Formula & Symmetry & Theory & Theoretical band gap [eV] \\
\hline
trigonal Mg$_{2}$CdSb$_{2}$ & No. 156 & HSE06 & 0.18 \\
tetragonal Mg$_{14}$MnFeO$_{16}$ & No. 123 & HSE06 & 3.71 \\
K6TeO6 & R-3 & HSE06 & 3.35 \\
rhombohedral Cs$_{2}$LaMg$_{3}$F$_{12}$ & No. 166 & HSE06 & 0.00 \\
tetragonal Sr$_{2}$Zn$_{3}$Al$_{4}$Si & No. 115 & r2SCAN & 0.00 \\
orthorhombic Na$_{3}$Ca$_{2}$SbO$_{6}$ & No. 70 & HSE06 & 4.57 \\
trigonal KNaThF$_{6}$ & No. 147 & HSE06 & 9.31 \\
monoclinic MgIn$_{4}$ & No. 5 & r2SCAN & 0.00 \\
triclinic RhIrSe$_{6}$ & No. 2 & HSE06 & 0.44 \\
orthorhombic CuCdNp$_{2}$O$_{8}$ & No. 65 & HSE06 & 2.97 \\
K3TlBr4 & I4/mmm & HSE06 & 3.97 \\
hexagonal KV$_{3}$Si$_{2}$O$_{9}$ & No. 194 & r2SCAN+U & 1.36 \\
trigonal RbGaVF$_{6}$ & No. 149 & HSE06 & 3.15 \\
tetragonal Rb$_{3}$Au$_{2}$I & No. 139 & HSE06 & 3.21 \\
monoclinic Na$_{2}$Ag$_{2}$PuSe$_{4}$ & No. 12 & HSE06 & 0.86 \\
tetragonal Y$_{3}$Mn$_{2}$N$_{6}$ & No. 139 & HSE06 & 0.00 \\
orthorhombic Li$_{3}$IO$_{4}$ & No. 31 & HSE06 & 4.68 \\
trigonal TlMnNpBr$_{6}$ & No. 163 & HSE06 & 3.69 \\
tetragonal RhIrPt & No. 129 & HSE06 & 0.00 \\
triclinic C$_{15}$H$_{8}$Cl$_{5}$NO & No. 2 & HSE06 & 3.79 \\
CH6ClN2NaO2 & Pmn21 & HSE06 & 6.57 \\
monoclinic Cs$_{2}$CdH$_{2}$Br$_{6}$ & No. 12 & HSE06 & 3.82 \\
trigonal CaMn$_{2}$I$_{6}$ & No. 162 & HSE06 & 3.78 \\
La3Mn2N5 & Immm & r2SCAN & 0.00 \\
orthorhombic CsLi$_{2}$Cl$_{2}$F & No. 63 & HSE06 & 6.80 \\
Li3V2O2(PO4)2 & P-1 & HSE06 & 1.98 \\
hexagonal MgVB$_{4}$ & No. 191 & r2SCAN & 0.00 \\
C2H8AgN2O4Re & P-1 & HSE06 & 3.88 \\
C8H12N2O4 & P-1 & HSE06 & 4.68 \\
cubic Pb2ScTaO6 & Fm-3m & GW (G0W0 from r2SCAN) & 3.88 \\
monoclinic Li$_{3}$ReH$_{8}$ & No. 8 & r2SCAN & 2.60 \\
rhombohedral Sr$_{3}$LuIrO$_{6}$ & No. 167 & r2SCAN & 2.82 \\